Computed values

Ca₈Rh₃Ag₂ (Cmmm, #65)
functional: r²SCAN
interband imaginary permittivity ε″ at 0.5 eV: 55
interband imaginary permittivity ε″ at 0.75 eV: 44
interband imaginary permittivity ε″ at 1 eV: 39
interband imaginary permittivity ε″ at 1.25 eV: 32
interband imaginary permittivity ε″ at 1.5 eV: 22
interband imaginary permittivity ε″ at 2 eV: 11

SrCaPtAu (F-43m)
functional: r²SCAN
interband imaginary permittivity ε″ at 3 eV: 8.3
interband imaginary permittivity ε″ at 5 eV: 4.7

ScVSn (P4/nmm, #129)
functional: r²SCAN
interband imaginary permittivity ε″ at 0.5 eV: 11
interband imaginary permittivity ε″ at 0.75 eV: 23
interband imaginary permittivity ε″ at 1 eV: 33
interband imaginary permittivity ε″ at 1.25 eV: 21
interband imaginary permittivity ε″ at 1.5 eV: 20
interband imaginary permittivity ε″ at 2 eV: 18

Ca₂NiGe₂ (C2/m, #12)
functional: r²SCAN
interband imaginary permittivity ε″ at 0.5 eV: 23
interband imaginary permittivity ε″ at 0.75 eV: 16
interband imaginary permittivity ε″ at 1 eV: 15
interband imaginary permittivity ε″ at 1.25 eV: 15
interband imaginary permittivity ε″ at 1.5 eV: 12
interband imaginary permittivity ε″ at 2 eV: 16

ScCu₂Al₂ (I4/mmm, #139)
functional: r²SCAN
interband imaginary permittivity ε″ at 3 eV: 15
interband imaginary permittivity ε″ at 5 eV: 8.3

Ta₂Fe (I4/mmm, #139)
functional: r²SCAN
interband imaginary permittivity ε″ at 0.5 eV: 43
interband imaginary permittivity ε″ at 0.75 eV: 38
interband imaginary permittivity ε″ at 1 eV: 34
interband imaginary permittivity ε″ at 1.25 eV: 39
interband imaginary permittivity ε″ at 1.5 eV: 35
interband imaginary permittivity ε″ at 2 eV: 31

Sc₃RhInGa₂Ge₂ (Amm2, #38)
functional: r²SCAN
interband imaginary permittivity ε″ at 3 eV: 18
interband imaginary permittivity ε″ at 5 eV: 9.5

YZrIr (P-62m, #189)
functional: r²SCAN
interband imaginary permittivity ε″ at 0.5 eV: 62
interband imaginary permittivity ε″ at 0.75 eV: 28
interband imaginary permittivity ε″ at 1 eV: 22
interband imaginary permittivity ε″ at 1.25 eV: 22
interband imaginary permittivity ε″ at 1.5 eV: 21
interband imaginary permittivity ε″ at 2 eV: 15

Mg₂ZrAl (P4/mmm, #123)
functional: r²SCAN
interband imaginary permittivity ε″ at 3 eV: 13
interband imaginary permittivity ε″ at 5 eV: 9.3

La2MgPt4Zn3 (P-4m2)
functional: r²SCAN
interband imaginary permittivity ε″ at 3 eV: 11
interband imaginary permittivity ε″ at 5 eV: 6.1

Ca₈Pd₂Al (C2/m, #12)
functional: r²SCAN
interband imaginary permittivity ε″ at 3 eV: 3.9
interband imaginary permittivity ε″ at 5 eV: 3.8

Ca₂Au₂InGa₃ (Cm, #8)
functional: r²SCAN
interband imaginary permittivity ε″ at 0.5 eV: 31
interband imaginary permittivity ε″ at 0.75 eV: 39
interband imaginary permittivity ε″ at 1 eV: 33
interband imaginary permittivity ε″ at 1.25 eV: 30
interband imaginary permittivity ε″ at 1.5 eV: 25
interband imaginary permittivity ε″ at 2 eV: 20

TiPd3 (P63/mmc)
functional: r²SCAN
interband imaginary permittivity ε″ at 3 eV: 26
interband imaginary permittivity ε″ at 5 eV: 6.5

MgCo8 (I4/mmm)
functional: r²SCAN
interband imaginary permittivity ε″ at 3 eV: 14
interband imaginary permittivity ε″ at 5 eV: 4.9

Sc₂MnAg (P4/mmm, #123)
functional: r²SCAN
interband imaginary permittivity ε″ at 3 eV: 8.5
interband imaginary permittivity ε″ at 5 eV: 5.7

LaNi₄Al (Cmmm, #65)
functional: r²SCAN
interband imaginary permittivity ε″ at 3 eV: 11
interband imaginary permittivity ε″ at 5 eV: 7.1

Ca₂ZnAl₂ (C2/m, #12)
functional: r²SCAN
interband imaginary permittivity ε″ at 0.5 eV: 53
interband imaginary permittivity ε″ at 0.75 eV: 34
interband imaginary permittivity ε″ at 1 eV: 27
interband imaginary permittivity ε″ at 1.25 eV: 28
interband imaginary permittivity ε″ at 1.5 eV: 26
interband imaginary permittivity ε″ at 2 eV: 17

Zr2Pd9Ge (P4/mmm)
functional: r²SCAN
interband imaginary permittivity ε″ at 3 eV: 17
interband imaginary permittivity ε″ at 5 eV: 8.7

ZrRh₃Ge₂ (P6₃/mmc, #194)
functional: r²SCAN
interband imaginary permittivity ε″ at 3 eV: 22
interband imaginary permittivity ε″ at 5 eV: 8.6

Cu₂Ag₇ (C2/m, #12)
functional: r²SCAN
interband imaginary permittivity ε″ at 3 eV: 3.0
interband imaginary permittivity ε″ at 5 eV: 3.9

SrBiSb₂ (P4/mmm, #123)
functional: r²SCAN+rVV10
interband imaginary permittivity ε″ at 0.5 eV: 75
interband imaginary permittivity ε″ at 0.75 eV: 58
interband imaginary permittivity ε″ at 1 eV: 49
interband imaginary permittivity ε″ at 1.25 eV: 39
interband imaginary permittivity ε″ at 1.5 eV: 33
interband imaginary permittivity ε″ at 2 eV: 14

SrPd₄Pt (Cmmm, #65)
functional: r²SCAN
interband imaginary permittivity ε″ at 0.5 eV: 50
interband imaginary permittivity ε″ at 0.75 eV: 39
interband imaginary permittivity ε″ at 1 eV: 38
interband imaginary permittivity ε″ at 1.25 eV: 37
interband imaginary permittivity ε″ at 1.5 eV: 30
interband imaginary permittivity ε″ at 2 eV: 18

ScNi₂Si₂ (I4/mmm, #139)
functional: r²SCAN
interband imaginary permittivity ε″ at 0.5 eV: 56
interband imaginary permittivity ε″ at 0.75 eV: 45
interband imaginary permittivity ε″ at 1 eV: 24
interband imaginary permittivity ε″ at 1.25 eV: 17
interband imaginary permittivity ε″ at 1.5 eV: 14
interband imaginary permittivity ε″ at 2 eV: 9.6

Ta₆Nb₅Rh (Immm, #71)
functional: r²SCAN
interband imaginary permittivity ε″ at 3 eV: 17
interband imaginary permittivity ε″ at 5 eV: 17